Within HSE06, triclinic SnPb$_2$O$_4$ (P1, #1) (+4.5% biaxial strain in the (001) plane) is found to have a calculated minimum direct band gap of 2.750 eV.
MgLaAgAu (R3m) was studied in PBEsol (remark: doubtful), where its ρλ along the c-axis equals 19.20 10⁻¹⁶ Ω m².
Within r²SCAN, tetragonal Rb$_2$HfIBr$_5$ (I4mm, #107) (+1.5% shear strain between [110] and [001]) is found to have a mean nearest-neighbor separation of 2.910 angstrom, a minimum first-shell coordination distance d$_{min}$ of I of 2.872 angstrom and a maximum first-shell bond length around iodine of 2.872 angstrom.
Within BEEF-vdW, rhombohedral GeHgO₃ (R3̄c) is found to have a mean atomic volume of 11 Å3/atom.
orthorhombic Nb$_2$MoSi$_6$ (C222, #21) was studied in PET-OMAD-S (machine-learned potential) (remark: without LO-TO splitting), where its highest Γ-point phonon frequency equals 400 cm^-1.
tetragonal YIr$_2$B$_2$C (I4/mmm, #139) was studied in r²SCAN, where its ρ(300 K) equals 15 uOhm cm.
Within TPSS, SrPd2Si2 (I4/mmm) is found to have a formation energy from the elements of -0.7 eV/atom.
Within HSEsol, rhombohedral Rb$_4$MgP$_2$ (R$\bar{3}$m, #166) (on the lattice of Rb4CdP2) is found to have a calculated minimum direct band gap of 1.226 eV.